Calculated properties

formula	space group	functional	bulk modulus [GPa]
intermetallic Mn<sub>2</sub>Pd<sub>3</sub>Ag<sub>4</sub>Au<sub>2</sub>	C2/m	PET-OMat-S (machine-learned potential)	115
In2SnTeO8	Cmmm	DFT (PBEsol)	168
intermetallic TiNbAu<sub>8</sub>	P4/m	SevenNet-l3i5 (machine-learned potential)	148
B<sub>5</sub>N<sub>4</sub>P	I-4	DFT (PBEsol)	308
Cs<sub>4</sub>CuAgNb<sub>2</sub>S<sub>8</sub>	F222	PET-OMat-S (machine-learned potential)	15
In<sub>5</sub>AlP<sub>2</sub>As<sub>4</sub>	P3m1	DFT (PBEsol)	61
Co<sub>2</sub>Ni<sub>2</sub>PdPt<sub>5</sub>Cu<sub>6</sub>	P1	EAM (force field)	155
Y<sub>3</sub>Si<sub>2</sub> (yttrium silicide)	P4/mbm	hybrid DFT (HSE06)	80